Computed values

bare Co(0001), surface Co atom (bonded to 9 Co, and to Cl of the adsorbate; 0.1 Å above the adsorbate-free surface's top heavy atom; one of 4 alike) beside intact adsorbed HfCp2Cl2, coverage 1.19 per nm² by RPBE ΔSCF on r2SCAN+rVV10 geometries (remark: its lab check passed, but had no case like this; its calibration, in a metal, may not carry over; about the mean of a spin-split line) -> Co 2p3/2 core-level binding energy relative to EF (calibrated against one experimental peak) 778.08 eV